compound, symmetry, theory, result
K₂CdGeTe₄, #82, rMS-RPBEl, ΔHf -0.6 eV atom⁻¹
MgCoGa, #107, PBEsol+SOC, density of states within about 0.2 eV of the Fermi energy 0.496 states/eV per atom; max. atomic spin moment ms 0.490 Bohr magnetons; maximum absolute m_orb over all atomic sites 0.027 Bohr magnetons